Calculated properties

Task: estimate the DFT-PBE result for CoNiGeSi (Pmc21) (under uniaxial strain of -1.5% in the [100] direction).
Answer: a 3.223 Å, unit-cell edge length b 5.930 Å, c-axis lattice parameter 5.324 Å, density 7.125 g/cm³, mean NN distance 2.310 Å and min. Ni–1NN distance 2.296 Å

Task: estimate the DFT-PBE result for MgPb4SSe4 (I4mm) ((110) plane strained biaxially by +1.6%).
Answer: a 4.340 Å, c-axis lattice parameter 30.67 Å, density 6.906 g/cm³, mean NN distance 2.856 Å, min. Pb–1NN distance 2.859 Å and distance from Pb to its farthest first-shell neighbor 3.587 Å

Task: estimate the DFT-PBEsol result for TiMo3C4 (C2/m) ((001) plane strained biaxially by -1%).
Answer: a 10.08 Å, unit-cell edge length b 3.004 Å, c-axis lattice parameter 5.320 Å, density 8.051 g/cm³, mean NN distance 2.129 Å and min. Mo–1NN distance 2.127 Å

Q: What does DFT-PBE give for Y6ScGaN8 (C2/m)?
A: The a is 22.10 Å, the unit-cell edge length b is 3.381 Å, the c-axis lattice parameter is 5.931 Å, the density is 5.730 g/cm³, the mean NN distance is 2.359 Å and the angle between the a and c axes of the conventional cell is 96.05 deg.

Q: What does DFT-PBEsol give for SnGe7 (Cm)?
A: The a is 15.16 Å, the unit-cell edge length b is 4.080 Å, the c-axis lattice parameter is 7.064 Å, the density is 5.381 g/cm³, the mean NN distance is 2.478 Å and the angle between the a and c axes of the conventional cell is 117.7 deg.

Q: What does DFT-PBE give for VNbO4 (Pmmm) (AFM, alternating (001) planes)?
A: The a is 2.961 Å, the unit-cell edge length b is 6.693 Å, the c-axis lattice parameter is 6.776 Å, the density is 5.139 g/cm³ and the mean NN distance is 1.990 Å.

Task: estimate the r²SCAN+D3(BJ) result for SnPt2S3Se3 (P3m1) (under uniaxial strain of +1.5% in the [11-20] direction).
Answer: a 3.669 Å, c-axis lattice parameter 16.30 Å, density 7.290 g/cm³, mean NN distance 2.507 Å, min. Sn–1NN distance 2.664 Å and distance from Sn to its farthest first-shell neighbor 2.681 Å

Task: estimate the DFT-r2SCAN result for AgIn (Pm).
Answer: a 5.474 Å, unit-cell edge length b 4.698 Å, c-axis lattice parameter 8.405 Å, density 8.824 g/cm³, mean NN distance 2.884 Å and angle between the a and c axes of the conventional cell 104.2 deg

Q: What does DFT-PBE give for La2MoN2O2 (P-6m2)?
A: The a is 3.524 Å, the c-axis lattice parameter is 10.00 Å, the density is 6.698 g/cm³, the mean NN distance is 2.237 Å, the min. O–1NN distance is 2.096 Å and the distance from O to its farthest first-shell neighbor is 2.096 Å.

Task: estimate the PBE+D3(BJ) result for WMo3Se8 (Imm2) ((010) plane strained biaxially by +1.6%).
Answer: a 3.332 Å, unit-cell edge length b 25.32 Å, c-axis lattice parameter 5.771 Å, density 7.529 g/cm³, mean NN distance 2.540 Å and min. W–1NN distance 2.539 Å

Task: estimate the DFT-PBEsol result for CoCu (R-3m).
Answer: a 2.461 Å, c-axis lattice parameter 12.44 Å, density 9.353 g/cm³ and mean NN distance 2.461 Å

Task: estimate the DFT-PBEsol result for willemite-II Si3N4 (under uniaxial strain of +0.75% in the [111] direction).
Answer: a 6.467 Å, density 3.446 g/cm³, mean NN distance 1.748 Å, min. N–1NN distance 1.747 Å, distance from N to its farthest first-shell neighbor 1.753 Å and mean transverse normal strain -0.132 %
Experimentally, unstrained Si3N4 (P63/m) has a density of 3.21 g/cm³ (ceramic, 298 K, hot-pressed with 1% MgO, buoyancy).